Calculated properties

- a free-standing (011) film of 8 cation layers cut from polar orthorhombic (Pca21) HfO2, polar axis c, with 3 × (O added as a peroxide) on each face per 37 Å² cell: LDA on r2SCAN+rVV10 geometries (remark: not checked against measurements; includes the effect of the field from its faces' net charge; the bare film is only metastable) adsorption energy per O atom as peroxide, relative to the bare film and O₂ (negative if favorable) 0.053 eV
- polar o-phase (Pca21) Hf₀.₅Zr₀.₅O₂ (011) film with 12 layers of metal ions and vacuum on both sides, polar axis: c, ordering: alternate Hf/Zr planes, supercell: 1×2, O²⁻ transferred from negative to positive face: 1 per 75 Å²: PBEsol on r2SCAN+rVV10 geometries (remark: not checked against measurements; the bare film is only metastable) surface charge-pair formation energy E_f with respect to the clean film (per pair, negative when favoured) -3.367 eV
- polar o-phase (Pca21) ZrO₂ (010) film with 4 layers of metal ions and vacuum on both sides, top and bottom surfaces each losing 2 O per 27 Å² cell and gaining 2 F per O lost, polar direction c: LDA on r2SCAN+rVV10 geometries (remark: not checked against measurements; the bare film is only metastable; it may have no barrier to the lower form; only metastable) ΔE_rxn per O exchanged for 2 F (clean-slab reference, HF consumed, H₂O formed, negative if favored) -2.466 eV